Task: estimate the ωB97M-V//ωB97X-D3(BJ) result for the dissociation of an isolated AlFCl molecule into AlF and Cl⁻ upon capture of a free electron (remark: not checked against measurements).
Answer: reaction threshold energy from thermochemistry at 0 K -0.87 eV

Task: estimate the B2GP-PLYP-D3(BJ)//ωB97X-D3(BJ) result for the gas-phase dissociative ionization e⁻ + Zr(NMe2)(OH)3 → Zr(NMe2)(OH)2⁺ + OH + 2 e⁻ (remark: not checked against measurements).
Answer: reaction threshold energy from thermochemistry at 0 K 11.19 eV

Task: estimate the r2SCAN-D4//ωB97X-D3(BJ) result for the gas-phase dissociative ionization e⁻ + HC3N → C2H⁺ + CN + 2 e⁻ (parent molecule: cyanoacetylene).
Answer: reaction threshold energy from thermochemistry at 0 K 17.91 eV

Task: estimate the ωB97M-V//ωB97X-D3(BJ) result for the dissociation of an isolated SiOClBr molecule into SiOBr and Cl⁻ upon capture of a free electron (remark: not checked against measurements).
Answer: reaction threshold energy from thermochemistry at 0 K 0.69 eV

Task: estimate the ωB97M-V//ωB97X-D3(BJ) result for the gas-phase dissociative electron attachment e⁻ + (SiMe2O)3 → C6H17O3Si3 (SMILES [CH2][Si]1(C)O[Si](C)(C)O[Si](C)(C)O1) + H⁻ (parent molecule: hexamethylcyclotrisiloxane) (remark: not checked against measurements).
Answer: reaction threshold energy from thermochemistry at 0 K 3.58 eV

Q: What does PBE0-D3(BJ)//ωB97X-D3(BJ) give for the gas-phase dissociative ionization e⁻ + SiHFBr2 → SiHFBr + Br⁺ + 2 e⁻ (remark: not checked against measurements)?
A: The reaction threshold energy from thermochemistry at 0 K is 15.73 eV.

Q: What does r2SCAN-D4//ωB97X-D3(BJ) give for the gas-phase dissociative ionization e⁻ + SiF2(SMe) → SiF(SMe)⁺ + F + 2 e⁻ (remark: not checked against measurements)?
A: The reaction threshold energy from thermochemistry at 0 K is 13.61 eV.

Q: What does PBE0-D3(BJ)//ωB97X-D3(BJ) give for gas-phase formation of the bare W⁺ ion via e⁻ + W(OH) → W⁺ + OH + 2e⁻ (remark: not checked against measurements; a ground state's spin is unsure)?
A: The reaction threshold energy from thermochemistry at 0 K is 11.89 eV.